DFT results

The etch step (*O)Si(OH)3 + H2O(g) → *OH + Si(OH)4(g) (H2O breaking the last Si-O back bond; once the site has reacted with 2 H2O) on amorphous SiO2 with 1.4 free OH per nm² (at the Si that starts bonded to O at 1.61, O at 1.63, O at 1.63 and O at 1.63 Å, whose 1.63 Å bond breaks, 1.45 nm² cell) was studied in r2SCAN+rVV10 (remark: one patch of a glass that a learned potential made; one site of one small amorphous model; the reference surface relaxed to a lower form; the surface is metastable, as it has a lower form), where its newly formed O–H bond distance in the product state equals 0.96 Å.